With r2SCAN+rVV10 with HSE06 band edges, we obtain for P63/mmc GaSe(0001) on I41/amd ScPO4(100) a VBO (film relative to the substrate) of 3.61 eV and a CBO (film relative to the substrate) of -1.31 eV.
Calculations on I-42d ZnGeP2(100) on P63mc ZnO(11-20) with r2SCAN+rVV10 with HSE06 band edges yield a VBO (film relative to the substrate) of 1.58 eV and a CBO (film relative to the substrate) of 0.928 eV.